WBiNaTeO8 [No. 82] was studied in HSE06, where its calculated band gap equals 4.37 eV.